Task: estimate the PBEsol+DMFT at 600 K with a fixed double counting, paramagnetic result for B4 Co3 La2 Ni1 [C222, orthorhombic] (double counting: fixed, bands: pbesol, kelvin: 600).
Answer: paramagnetic DMFT band gap 0.0 eV, correlation-induced mass enhancement calculated with DMFT 1.14, Sommerfeld parameter γ per f.u. in dynamical mean-field theory (DMFT) 10.6 mJ/(mol K²), DMFT long-time local moment along one axis in the paramagnetic state, maximum over sites 0.07 μB and largest DMFT instantaneous on-site magnetic moment (z component) 1.42 μB

Q: What does r2SCAN meta-GGA give for LaTiAg6 [Pm]?
A: The highest magnetic moment on any atom is 0.98 μB, the magnetization is 0.00 T, the abs((N_↑ − N_↓)/(N_↑ + N_↓)) at EF is 0.00 % and the energy of the lowest non-ferromagnetic order relative to the ferromagnetic state is -6 meV per magnetic atom.

Task: estimate the r2SCAN meta-GGA result for C1 Fe3 Ti5 [P4/mmm, tetragonal].
Answer: theoretical density 5.91 g/cm^3, energy relative to the most stable decomposition products 44 meV atom⁻¹, energy of cohesion 5.36 eV/atom and density of states at the Fermi level 0.52 per eV per atom

Q: What does r²SCAN+U give for B3 Fe1 O6 [P6_3/mmc, hexagonal]?
A: The average volume per atom is 12.7 Å3/atom.

Task: estimate the r2SCAN meta-GGA result for the (103) face of Pd4 Sb4 Sc1 V2 [I-42m, tetragonal].
Answer: γ_surf 1.05 J m⁻²

Task: estimate the r²SCAN+U result for Ni2 O5 Zr1 [P1, triclinic].
Answer: calculated minimum direct band gap 0.48 eV

Q: What does r²SCAN+rVV10 give for Ga4BiAs3 [P-43m]?
A: The shear modulus of elasticity is 39 GPa and the Young modulus is 98 GPa.

Task: estimate the r²SCAN+DMFT at 600 K, paramagnetic result for Li8 Mn3 O15 Sn4 [Cm, monoclinic] (double counting: following, kelvin: 600).
Answer: paramagnetic DMFT band gap 2.5 eV, DMFT long-time local moment along one axis in the paramagnetic state, maximum over sites 4.76 μB and largest DMFT instantaneous on-site magnetic moment (z component) 4.78 μB

Q: What does r2SCAN meta-GGA give for In1 N5 Si1 Zr2 [Pbcn, orthorhombic]?
A: The theoretical density is 5.83 g/cm^3, the energy relative to the most stable decomposition products is 78 meV atom⁻¹ and the energy of cohesion is 5.92 eV/atom.

Q: What does r²SCAN+rVV10 give for Te2 Th1 [P-62m, hexagonal]?
A: The average volume per atom is 31.4 Å3/atom.

Task: estimate the HSE06+D3 result for HgCdSe2 [I-42d].
Answer: average volume per atom 27.9 Å3/atom

Q: What does HSE06 hybrid DFT give for Ni2 O7 V2 [C2/c, monoclinic]?
A: The ΔEf is -2.10 eV/atom.

Q: What does r2SCAN meta-GGA give for Fe2 Hf3 Nb1 [Fd-3m, cubic]?
A: The theoretical density is 11.49 g/cm^3, the energy of cohesion is 5.88 eV/atom and the density of states at the Fermi level is 0.673 per eV per atom.

Task: estimate the PBEsol+DMFT at 600 K with a fixed double counting result for Fe2Ru3RhSn2 [P-4m2] (double counting: fixed, kelvin: 600).
Answer: relative DMFT spectral weight of the magnetic ions at the poorer gap edge (taken as 0 for no gap or a gap set by a wide band) 0.00 %

Q: What does r2SCAN meta-GGA give for Bi2 Si1 Ta3 [P-1, triclinic]?
A: The ΔEf is -0.25 eV/atom.

Task: estimate the r2SCAN meta-GGA result for the (01-16) face of Gd1 La5 O8 [P3m1, trigonal].
Answer: γ_surf 0.81 J m⁻²

Q: What does r2SCAN meta-GGA give for Au1 C4 Ta5 [P6_3/mmc, hexagonal]?
A: The shear modulus of elasticity is 126.1 GPa and the Young modulus is 329 GPa.

Q: What does r²SCAN+rVV10 give for Bi1 Ir1 Se5 Y1 [P2_1/m, monoclinic]?
A: The theoretical density is 7.22 g/cm^3, the energy relative to the most stable decomposition products is 54 meV atom⁻¹ and the energy of cohesion is 4.42 eV/atom.

Q: What does r²SCAN+rVV10 give for LaY2P3 [P63/mmc]?
A: The theoretical density is 4.69 g/cm^3, the energy relative to the most stable decomposition products is 40 meV atom⁻¹, the energy of cohesion is 5.75 eV/atom and the density of states at the Fermi level is 0.06 per eV per atom.

Q: What does r2SCAN meta-GGA give for Fe2 Pd4 Sn5 Ti2 Zr3 [P4_2/nmc, tetragonal] (remark: the magnetic order is undecided)?
A: The highest magnetic moment on any atom is 2.56 μB, the magnetization is 0.12 T, the abs((N_↑ − N_↓)/(N_↑ + N_↓)) at EF is 40 % and the energy of the lowest non-ferromagnetic order relative to the ferromagnetic state is 0.0 meV per magnetic atom.

Task: estimate the r2SCAN meta-GGA result for Cr1 O8 Ru3 [Cmmm, orthorhombic].
Answer: ΔEf -1.46 eV/atom

Q: What does r²SCAN+U give for Cr2 O6 W1 [Pbcn, orthorhombic]?
A: The energy gain ΔE of the spin-spiral (SS) state vs. the lowest collinear state is 0.0 meV per magnetic atom, the twist rate of the spin spiral is 0 ° per nm, the canting angle from collinear alignment of the spin spiral's closest spins that rotate relative to each other is 0.00 ° and the fraction of the spin-twist energy cost canceled by competing exchange interactions is 0.00 %.

Q: What does r2SCAN meta-GGA give for Al3 C2 N1 [P6_3/mmc, hexagonal]?
A: The magnetic moment per atom is 0.00 μB/atom.

Q: What does r²SCAN+U give for Mo19 O49 [P1, triclinic]?
A: The highest magnetic moment on any atom is 1.60 μB, the magnetization is 0.00 T and the energy of the lowest non-ferromagnetic order relative to the ferromagnetic state is -16 meV per magnetic atom.